First-principles data

Compound; Space group; System; Theory; Remark; Surface energy [J/m²]
HfZr2CN2 (10-10); P-3m1; thickness t = 11.2 Å; PBEsol; -; 2.96
BaCdSbF; P4/nmm; (100) surface, 4.6 Å film; PET-MAD-S 1.6 (machine-learned potential); -; 0.55
NiCdSb4; P21/c; (001) surface, 13.3 Å film; PBE; -; 0.24
In6Sn (110); C2/m; thickness t = 9.7 Å; PBE; doubtful: it includes the strain energy of another functional's geometry; 0.32